Calculated properties

[r²SCAN+rVV10] short-circuited Rh/o-Hf₀.₅Zr₀.₅O₂/Rh heterostructure (polar Pca2_1 phase, all layers (111)-oriented), 6 cation planes thick, ordered alloy, fcc Rh strained to fit the film, abrupt single-domain model, polarization counted from cubic fluorite, polarized from bottom to top, with one O vacancy in the outermost layer at the bottom interface, one per 45 Å², neutral cell, planes counted from the interface that the polarization points away from (remark: not checked against measurements): Fermi-level density of states of cation layer 1 = 0.068 per eV per cation, Fermi-level density of states of cation layer 2 = 0.0038 per eV per cation, Fermi-level density of states of cation layer 3 = 0.00019 per eV per cation, Fermi-level density of states of cation layer 4 = 0.00024 per eV per cation, Fermi-level density of states of cation layer 5 = 0.0044 per eV per cation, Fermi-level density of states of cation layer 6 = 0.080 per eV per cation
[scalar-relativistic CCSD(T)] two-atom system of uncharged H and Pd in free space, lowest electronic state found, classical scattering by the repulsive part of the potential, by centre-of-mass energy (remark: not checked against measurements): transport cross section at 100 eV = 1.02 Å², transport cross section at 300 eV = 0.510 Å², transport cross section at 1000 eV = 0.184 Å², transport cross section at 3000 eV = 0.0588 Å²
[r²SCAN on r²SCAN+rVV10 geometries] 2H-MoTe₂ (P63/mmc) with a substitutional Nb_Mo density of 4.1×10²⁰ cm⁻³ (3.12% of the Mo sublattice), bulk layered crystal, periodic array of neutral dopants, at the undoped r2SCAN+rVV10 lattice, no spin-orbit coupling (remark: the same calculation in HSE06 missed its lab check): calculated change in E_g on adding as many holes to the undoped host in jellium = 0.004 eV
[B3LYP-D4/C-PCM] the sixth transition state in the aqueous cleavage of the Si-N bond of SiF3-NHSiH3 (a cluster model of silicon nitride) by water (helped by H2PO4⁻), 3 further explicit waters, etchant at 1 mol/L, associative path; at this point: Si-O forms: Si–N distance to the leaving group = 1.942 Å, imaginary-mode frequency ν_i (magnitude) = 85 cm^-1, Si···O distance for the bond being formed = 2.798 Å, entering group–reaction centre–leaving group angle = 84 deg
[rev-vdW-DF2] Pt(111) (clean surface), ordered monolayer of the thiol C11H24S (R-SH → RS* + ½ H2, R = undecyl), 5 molecules per nm², 1 per cell (remark: this kind of calculation missed its lab check; such tilts were far too large): cant angle of the chains from the surface normal = 33 deg
[r²SCAN molecular dynamics] α-quartz SiO2(10-10) with 7.6 vicinal silanols per nm², recoil ejection of OH from the surface, kick along the outward normal to the group OH as a whole, which has 1 O-Si bond to the surface and whose O lies 0.01 Å below the highest atom, 1.31 nm² cell at 0 K, one trajectory after a recoil of 7.778 eV: potential energy gain after 5.97 fs = 1.74 eV, potential energy gain after 13.09 fs = 3.77 eV, potential energy gain after 21.87 fs = 5.25 eV, potential energy gain after 33.87 fs = 6.02 eV, potential energy gain after 48.87 fs = 6.57 eV, potential energy gain after 66.87 fs = 6.81 eV
[CCSD(T)//ωB97X-D3(BJ)] gas-phase dissociative electron attachment e⁻ + GeMe2(OMe) → GeMe(OMe) + CH3⁻ (remark: not checked against measurements): reaction threshold energy from thermochemistry at 0 K = 1.47 eV
[RPBE ΔSCF on r²SCAN+rVV10 geometries] clean (110) surface of RuAl, surface Ru atom (bonded to 6 Al and 4 Ru, and to S of the adsorbate; 0.1 Å above the adsorbate-free surface's top heavy atom) beside reacted BuSH (split into C4H9S (on Ru) and H (on Ru)), coverage 1.00 per nm² (remark: its lab check passed, but had no case like this; other products may be lower): Ru 3d5/2 core-level shift with respect to the substrate line = 0.29 eV
[detailed balance with unit sticking on RPBE//rev-vdW-DF2] SiClI3 adsorbed on Si-terminated Mo3Si(110) (remark: the same calculation in rev-vdW-DF2 missed its lab check on binding energies; some starts fell apart, so it may be short-lived): log10 of the thermal desorption rate constant k_des in s⁻¹ at 200 °C = 9.3, log10 of the thermal desorption rate constant k_des in s⁻¹ at 300 °C = 10.7, log10 of the thermal desorption rate constant k_des in s⁻¹ at 400 °C = 11.6
[r²SCAN ΔSCF on r²SCAN+rVV10 geometries] adsorbate-free Ir (111) facet, surface Ir atom (bonded to 9 Ir, and to C of the adsorbate; 0.1 Å above the adsorbate-free surface's top heavy atom; one of 3 alike) beside the adsorbed product of the step Pt(MeCp)Me3 → Pt(MeCp)Me2* + Me*, coverage 0.98 per nm² (remark: its lab check passed, but had no case like this; the product may have lower forms): Ir 4f7/2 BE (vs. E_F, one-point calibration to experiment) = 60.51 eV, Ir 4f7/2 core-level shift with respect to the substrate line = -0.30 eV, initial-state term of ΔE_B(Ir 4f7/2) relative to the substrate line = -0.41 eV, Ir 4f7/2 XPS shift due to final-state effects, measured from the substrate's own peak = 0.11 eV
[ωB97M-V/SMD//B3LYP-D4 with no outer waters] uncharged aqueous species [VO(C₃H₂O₄)(OH)(H₂O)₂], distorted octahedral, singlet, ligand bound by 2 carboxyl O; ligand, in any protonation state: malonate: lowest Wiberg bond index (WBI) among the V–carboxyl O bonds = 0.48, largest vanadium–carboxyl oxygen Wiberg bond order = 0.66, Wiberg bond index between vanadium and the oxo oxygen = 2.16, Wiberg bond order of the V–hydroxide bond = 1.02, smallest Wiberg bond order among the V–OH2 bonds = 0.13, largest Wiberg index between vanadium and any aqua ligand = 0.31
[harmonic transition-state theory on optB88-vdW//rev-vdW-DF2] splitting of surface-bound N₂H₄ into 2 surface-bound NH₂ fragments on molybdenum(110) with a pre-existing fluorine coverage of 7.1 atoms per nm², 1.12 nm² cell (remark: the same calculation in rev-vdW-DF2 missed its lab check on clean surfaces' barriers; the layer rearranges into a higher form than its reference, and a lower one may exist; any barrier to entering the layer is left out): log10 of the reactive uptake coefficient at 300 °C, excluding site blocking by the layer = 0.0
[scalar-relativistic MP2] two-atom system of uncharged Ar and Pd in free space, lowest electronic state found, relative to the separate atoms (remark: not checked against measurements): pair interaction energy at an interatomic distance of 1.3 Å = 30.17 eV, pair interaction energy at an interatomic distance of 1.4 Å = 19.40 eV, pair interaction energy at an interatomic distance of 1.5 Å = 12.26 eV, pair interaction energy at an interatomic distance of 1.6 Å = 7.551 eV, pair interaction energy at an interatomic distance of 1.8 Å = 2.569 eV, pair interaction energy at an interatomic distance of 2 Å = 0.670 eV
[rev-vdW-DF2] PF₃(ads) on (Co,Si)-terminated CoSi(100) (Si precoverage = 15.4 atoms/nm²), 1.56 nm² cell (remark: the layer is metastable): d_max(F-P) within the adsorbate = 1.60 Å
[DFT-r2SCAN] W in Im-3m, Ag on W's site (remark: the same calculation in PBEsol missed its lab check): triply degenerate eigenvalue of the elastic dipole tensor (> 0 for dilatation of the crystal) = 2.0 eV
[DFT-HSE06] B-Ta2O5 in C2/c, Al on Ta's site: d_min(Al–O), q = 0 = 1.79 Å, magnitude of the Al displacement from its lattice site for defect charge 0 = 0.19 Å, d_min(Al–O), q = -1 = 1.87 Å, magnitude of the Al displacement from its lattice site for defect charge -1 = 0.19 Å, d_min(Al–O), q = -2 = 1.83 Å, magnitude of the Al displacement from its lattice site for defect charge -2 = 0.10 Å
[DFT-HSE06] N_O in amorphous In-Ga-Zn-O (In:Ga:Zn = 1:4:1), at an O site originally bonded to Ga at 1.87 Å, Ga at 2.10 Å, In at 2.18 Å (remark: a learned potential made the glass; not checked against measurements, and a related check on crystals missed; a single hole may be bound too weakly; one site in one model): effective correlation energy U = 1.19 eV
[r²SCAN+rVV10] Gd_Hf at the 180° domain wall on (100) in polar orthorhombic HfO₂ (space group Pca2_1), with the tetragonal pattern kept and the polar layers in register, charge -1, defect at (0.5, 0, 0.5) of the non-polar parent's cell, one defect per 51 Å² of wall: distance from Gd to its nearest bonded neighbor at the lowest-energy domain-wall site = 2.17 Å, Bader charge of Gd at its most stable site at the domain wall = 2.20 e, d_min(Gd) in the preferred domain = 2.16 Å, Bader atomic charge of Gd in the domain where it is most stable = 2.20 e
[DFT-r2SCAN] Lu-doped wurtzite Al₀.₆₇Sc₀.₃₃N with Lu on 2.08% of cation sites, stress-free, one quasi-random Al31Sc16LuN48 cell, lowest unconstrained path found for polarization reversal in 48 formula units (remark: not checked against measurements): energy barrier for polarization reversal = 61.9 meV per formula unit
[rev-vdW-DF2] SiH₂F₂(ads) → SiHF₂(ads) + H(ads) on C54-TiSi₂(131) (Si/Ti termination, a < b < c): Si–H distance in the transition state, breaking bond = 1.90 Å, imaginary frequency of the transition state (magnitude, rigid slab) = 269 cm^-1, net Bader charge of the adsorbate at the transition state = -0.85 e, ZPE difference between transition state and initial state = -0.08 eV
[DFT-r2SCAN] amorphous In-Ga-Zn oxide (In:Ga:Zn = 1:3:2), Ga atom (bonded to 4 O and 1 H; to 4 O without the defect; 1.83 Å from the defect) at an O vacancy holding one H (charge +1; as H on metal; the missing O was bonded to 1 In, 1 Ga and 2 Zn; nearest metals Ga at 1.8 Å, Zn at 1.9 Å, In at 2.4 Å, Zn at 2.6 Å and Ga at 3.6 Å) (remark: not checked against measurements; a learned potential made the glass; without the cell's charged background, about 0.2 eV higher per unit of positive charge; with the core hole its sign may differ): initial-state gallium 1s core-electron binding energy minus its mean value in the film without defects = 0.01 eV, initial-state Ga 1s core-level binding energy shift relative to the same atom in the defect-free structure = -0.01 eV
[DFT-r2SCAN] amorphous In-Ga oxide (In:Ga = 1:5), O atom (bonded to 3 Ga; 3.99 Å from the defect) at an O vacancy holding one H (charge +1; as H on metal; the missing O was bonded to 3 Ga; nearest metals Ga at 1.8 Å, Ga at 1.8 Å, Ga at 2.2 Å, Ga at 3.5 Å and Ga at 3.9 Å) (remark: such values missed their lab check; a learned potential made the glass): C_Q(¹⁷O) = 5.03 MHz, asymmetry parameter η of the electric field gradient tensor = 0.24
[ωB97M-V//r²SCAN+rVV10] α-AlF₃(011̄2) with an added AlF₃ monomer, ligand transfer F* + SiHCl(CH3)2 → Cl* + SiHF(CH3)2, which hands Cl to the added Al atom (originally bonded to 5 F), 1.92 nm² cell (remark: r2SCAN+rVV10 missed its lab check on barriers): barrier height measured from the adsorbed state = 1.32 eV, energy of the transition state relative to the isolated reactants = 0.27 eV, E_TS − E_products(ads) = 0.45 eV
[scalar-relativistic r²SCAN] two-atom system of uncharged Cu and Xe in free space, lowest electronic state found, spin-unrestricted: net number of unpaired electrons at 1.3 Å = 1, net number of unpaired electrons at 1.4 Å = 1, net number of unpaired electrons at 1.5 Å = 1, net number of unpaired electrons at 1.6 Å = 1, net number of unpaired electrons at 1.8 Å = 1, net number of unpaired electrons at 2 Å = 1